Compound  Space group  System  Theory  Computed E$_{g}$ (direct) [eV]
ZrSSe  P3m1, No. 156  +2.4% axial strain in the [11$\bar{2}$0] direction  HSE06 hybrid DFT  1.822
WMo$_{3}$O$_{12}$  Pm, No. 6  +1.5% strain along the [100] axis, no transverse cell relaxation  HSE06@PBE  4.212
Hf2BaSrO6  No. 123  -  HSE06@PBE  5.681
LaBaAlTiO$_{6}$  F$\bar{4}$3m, No. 216  -  PW91  2.871